First-principles data

transition-state theory on optB88-vdW//r2SCAN+rVV10 gives MoO2Cl2 adsorbed on a full inhibitor layer of 3-hexyne (bound by hexyne → C6H9* + H*; 2.6 per nm²), less one molecule per cell, on clean TiSi2(001) with the C54 structure (1.57 nm² cell) (remark: not checked against measurements; its electronic state is in doubt; the slab has a lower form; with estimated vibrations) a Arrhenius activation energy of molecular desorption (400 °C) of 4.37 eV, a log10 of the rate constant of molecular desorption in s⁻¹ (250 °C) of -24.3, a log10 of the rate constant of molecular desorption in s⁻¹ (400 °C) of -14.8 and a log10 of the rate constant of molecular desorption in s⁻¹ (550 °C) of -8.9.

LC-ωPBE-D3(BJ)/SMD//B3LYP-D4 gives Si–C bond cleavage in Si(CH2SiH3)F2-CH2SiH3 (SiC or SiCO cluster model) via acid hydrolysis with H3O⁺ in water (3 further explicit waters, etchant at 1 mol/L, direct path with no adduct) (remark: this method missed its lab check; probably too high, as the hydronium must stay beside the bond) a Gibbs energy barrier at 25 °C (largest rise from the reactants or any minimum reached first) of 200.1 kJ/mol and a log10 of the Eyring rate per bond in s⁻¹ (25 °C, 1 mol/L of etchant) of -22.3.

harmonic transition-state theory on RPBE//rev-vdW-DF2 predicts that the conversion of Al(N(CH3)2)3* and TiCl4* to Al(N(CH3)2)3Cl* and TiCl3* on aluminum-terminated γ-TiAl(110) (remark: may include the slab's own magnetism) has a log10 of the backward rate constant in s⁻¹ (300 °C, per site at unit coverages) of 7.4.

r2SCAN+rVV10//rev-vdW-DF2 predicts that the decomposition of surface-bound CH3CHC(C)O to surface-bound CH2CHC(C)O and hydrogen adatom on Ru(10-15) (remark: not checked against measurements) has a reaction energy (each species adsorbed separately) of -0.35 eV.

r2SCAN+rVV10 gives the band of the bend of OH bonded to two Hf (the 4th highest in wavenumber of 4 such; one mode per cell) at the reacting site before the step (O)2HfCl2* + H2O → (O)2HfCl(OH)* + HCl (earlier: HfCl4 binds at O-H and loses Cl as HCl, then the grafted group loses Cl as HCl to another O-H) on hydroxylated monoclinic HfO2(-111), with 2.3 terminal OH and 2.3 bridging OH per nm² (1.3 nm² cell) (remark: not checked against measurements) an infrared intensity (per cell, field normal to the surface) of 31 km/mol.

rev-vdW-DF2//r2SCAN+rVV10 gives SiH2Cl2 adsorbed on hydroxylated hexagonal La2O3(0001) with 10.0 OH per nm² (coverage 0.83 per nm², intact) (remark: not checked against measurements; partly dissociated, with a bond stretched by over 18%; one of several forms of this termination; the surface is metastable, as it has a lower form; at best metastable, as a reacted form is lower in r2SCAN+rVV10; a bond of the surface opens) an adsorption energy (negative if bound) of -1.82 eV.

RPBE gives BH3 adsorbed on bare CoSi2(111), ending in a Si-Co-Si trilayer (coverage 0.91 per nm², intact) a shortest bond from adsorbate H to surface Co of 1.62 Å.

HSE06 on r2SCAN geometries predicts that a Zn atom (bonded to 4 O; 3.76 Å from the defect) at an O vacancy holding two H (charge +2; as one H on metal and a hydroxyl; the missing O was bonded to 4 Zn; nearest metals Zn at 2.0 Å, Zn at 2.3 Å, Zn at 2.3 Å, Zn at 2.3 Å and Zn at 3.5 Å) in amorphous In-Ga-Zn-O (In:Ga:Zn = 1:1:4) (remark: such values missed their lab check; a learned potential made the glass) has a quadrupole coupling C_Q of ⁶⁷Zn of -11.9 MHz.